First-principles data

a 4-layer stack of WSe2 in AbA CaC AcA CbC stacking, sites lettered from the bottom, anions in capitals by DFT-LDA (remark: not checked against measurements) => mean electrostatic potential at layer 2's atoms minus layer 1's (from the bottom) 76.6 mV, mean electrostatic potential at layer 3's atoms minus layer 2's (from the bottom) 0.0 mV, mean electrostatic potential at layer 4's atoms minus layer 3's (from the bottom) -76.6 mV
van der Waals stack of 4 WS2 monolayers arranged as AbA/BcB/CbC/BaB, stacking sequence read from the bottom up, capital letters denote anions by DFT-LDA (remark: not checked against measurements) => mean electrostatic potential at layer 2's atoms minus layer 1's (from the bottom) -66.7 mV, mean electrostatic potential at layer 3's atoms minus layer 2's (from the bottom) -0.9 mV, mean electrostatic potential at layer 4's atoms minus layer 3's (from the bottom) -90.2 mV
a 4-layer stack of BN in Ab Bc Ca Ac stacking, sites lettered from the bottom, anions in capitals by DFT-LDA (remark: not checked against measurements) => mean electrostatic potential at layer 2's atoms minus layer 1's (from the bottom) 163.4 mV, mean electrostatic potential at layer 3's atoms minus layer 2's (from the bottom) 145.3 mV, mean electrostatic potential at layer 4's atoms minus layer 3's (from the bottom) -12.7 mV
few-layer MoS2 (8 layers, stacked AbA/BcB/CaC/AbA/BcB/CaC/AbA/BcB), stacking sequence read from the bottom up, capital letters denote anions by DFT-LDA (remark: not checked against measurements) => mean electrostatic potential at layer 2's atoms minus layer 1's (from the bottom) -68.2 mV, mean electrostatic potential at layer 3's atoms minus layer 2's (from the bottom) -83.2 mV, mean electrostatic potential at layer 4's atoms minus layer 3's (from the bottom) -83.0 mV, mean electrostatic potential at layer 5's atoms minus layer 4's (from the bottom) -83.2 mV, mean electrostatic potential at layer 6's atoms minus layer 5's (from the bottom) -83.0 mV, mean electrostatic potential at layer 7's atoms minus layer 6's (from the bottom) -83.2 mV